DFT results

Calculations on a neutral Li interstitial in Cs3MnH5 [I4/mcm] (36-atom cell, from the pure elements) with r2SCAN+rVV10 yield a formation enthalpy of 0.72 eV.